We ran HSE06 on substitutional Fe in diamond cubic silicon in Fd-3m, cubic (charge -1, spin 5/2, about Td symmetry, nucleus: Si with 4 Si at 2.35 to 2.36 Å, 7.7 Å from the atom with the most spin, mean of 12 alike) (remark: the isotropic part lacks core polarization) and found that its principal ²⁹Si hyperfine value (smallest in size) is -0.74 MHz, its principal ²⁹Si hyperfine value (middle in size) is -0.79 MHz and its principal ²⁹Si hyperfine value (largest in size) is -1.37 MHz.